Computed values

Compound, Symmetry, Case, Method, Remark, Result
rutile TiO2 with 2 Al for Ti and 2 Sb for Ti in 8 formula units, -, "lowest arrangement found, stress-free, space group Cmmm", DFT (LDA), not checked against measurements, computed band-gap energy 1.6 eV
interstitial Cl in amorphous In-Ga-Zn oxide (In:Ga:Zn = 5:1:3), -, "at a site where it rests at charge -1 as a chloride ion, with Cl bonded to Zn at 2.25 Å, In at 2.64 Å, Zn at 2.66 Å, Fermi level at the conduction band minimum, against ½Cl2", HISS, a learned potential made the glass; not checked against measurements; one site in one model, defect formation energy E^f[X^q] for q = -1 -0.38 eV
pair of neutral Be and Sr atoms in vacuum, -, putative electronic ground state, scalar-relativistic r²SCAN, -, energy of the highest occupied orbital at an internuclear distance of 2.4 Å -3.25 eV; energy of the highest occupied orbital at an internuclear distance of 2.6 Å -3.00 eV; energy of the highest occupied orbital at an internuclear distance of 2.8 Å -3.29 eV; energy of the highest occupied orbital at an internuclear distance of 3 Å -3.37 eV
3C-SiC, #216, K dopant on a C site (K_{C}), DFT (r2SCAN), -, "shortest K–Si separation, defect charge 0 2.68 Å; off-centre displacement of the K atom at charge 0 0.04 Å"